DFT results

Crystal	Space group	Method	ρph(300 K) in the ab plane [uOhm cm]	Phonon-limited resistivity along the c axis at 300 K [uOhm cm]	Electron-phonon coupling constant λ	Electronic mean free path ℓ at 300 K [nm]
trigonal Ni2CuAl2	P3m1	r2SCAN meta-GGA	10.13	23.01	0.458	7.113
trigonal LaZrCu2Sb2	P-3m1	r2SCAN meta-GGA	60.30	53.85	0.431	4.484
hexagonal LaAgCuGa3	P-6m2	r2SCAN meta-GGA	21.02	18.07	0.464	8.047
trigonal Ni2Ga2Al	P-3m1	r2SCAN meta-GGA	5.622	6.784	0.165	24.05
tetragonal Rh5CuAl4	P4/mmm	r2SCAN meta-GGA	7.569	10.49	0.135	26.05
BaLuPd2P2	P-3m1	r2SCAN meta-GGA	14.43	1190	0.285	12.35
tetragonal Ca2ZnGa3Al4	P-4m2	r2SCAN meta-GGA	16.72	135.2	0.365	11.83
tetragonal Sc2P	P4/nmm	r2SCAN meta-GGA	29.96	209.7	0.336	4.000